First-principles data

When tetragonal perovskite strontium hafnate is calculated with derived from the RPA on formation and cohesion (on r2SCAN's orbitals), the RPA formation energy per O atom is -6.10 eV.

When rocksaline MgWN₂ is calculated with DFT (r2SCAN), the calculated electronic band gap is 1.18 eV.

When Sr₅Mn₂N₆ (C2/c) is calculated with DFT (r2SCAN), the B_0 is 80 GPa.

We ran the RPA on a reaction (on r2SCAN's orbitals) on Cs₄InI₅ (P4) (reaction: release_I) and found that its ΔE (RPA) for loss of iodine as the elemental solid is 0.94 eV per I atom.

We ran hybrid DFT (HSE06) on BaBS₃ (P1) and found that its calculated electronic band gap is 2.50 eV.

We ran r2SCAN+rVV10 on huntite-type neodymium gallium borate (remark: 4f moments left out) and found that its total magnetic moment per atom is 0.00 μB per atom.

When ZrOTe (P4/nmm) is calculated with diffusion Monte Carlo on cohesion (with LDA's fixed nodes, against r2SCAN+rVV10), the ΔE_coh (DMC − DFT) is -0.04 eV per atom.

We ran DFT (r2SCAN) on the (110) surface of D022 TiAl3 (I4/mmm) and found that its workfunction is 4.18 eV.

We ran r2SCAN+U on the (100) surface of spinel MnFe2O4 (Fd-3m) (remark: may be polar) and found that its E_surf is 1.49 J m-2.

We ran DFT (r2SCAN) on LiScO₂ (lithium scandate) (I4₁/amd) and found that its ρ is 3.44 g/cm³, its energy relative to competing phases is -67 meV/atom and its cohesion energy is 6.07 eV per atom.

We ran diffusion Monte Carlo on cohesion (with LDA's fixed nodes) on beta-Zr₂N₂S and found that its E_coh (DMC) is 6.94 eV per atom.

When Li₃CaCuN₂ (Imma) is calculated with DFT (r2SCAN), the volume is 12.7 Å3/atom.

When Ti3NbIn2N2 (P3m1) is calculated with DFT-PBEsol, the E_form is -1.10 eV per atom.

We ran r2SCAN+rVV10 on the (010) surface of YAlSe₃ (Ama2) and found that its E_surf is 0.08 J m-2.

When Li8MnO6 (R-3) is calculated with DFT (r2SCAN), the total magnetic moment per atom is 0.00 μB per atom.

When the (11-3) surface of Ca₂NiWO₆ (P2₁/c) is calculated with r2SCAN+U, the E_surf is 1.26 J m-2.